{"formula": "(111) crystal plane of beta-phase PbF2, as a surface", "case": "reaction Pb(Me2amd)* + F* → Pb vacancy + PbF(Me2amd)(g) (Me2amd = N,N'-dimethylacetamidinate) at a top Pb atom (originally bonded to 7 F), 1.35 nm² supercell", "xc": "rev-vdW-DF2//r2SCAN+rVV10", "remark": "not checked against measurements; may include a rearrangement of the surface; the vacancy's form may be peculiar to r2SCAN+rVV10", "desorption energy of the volatile etch product [eV]": 2.18}